Computed values

When a (001) slab of nickel monogermanide (NiGe) (P4/nmm) (14.4 Å thin film) is calculated with DFT (r2SCAN), the surface energy is 1.35 J/m2.

We ran DFT (PBEsol) on Ti2CoS4(100) (C2/m) (5.5 Å thin film) and found that its mean distance to the nearest neighbour is 2.213 Å, its distance between the film's outermost nuclei is 4.614 Å and its shortest distance between two atoms is 2.200 Å.

We ran EAM (force field) on Ag5Cu2 (C2/m) and found that its bulk modulus is 116 GPa.

When a (0001) surface slab of Cu2Ni3Co (about 12 Å thick, with platinum in place of the outermost nickel) is calculated with hybrid DFT (HSE06) (remark: doubtful: the run may have ended in a false, metastable or unconverged electronic or spin state), the density of states within about 0.2 eV of the Fermi level is 0.277 states/eV per atom, the spin polarisation near the Fermi level is -4.58 % and the largest spin moment on one atom is 2.305 μB.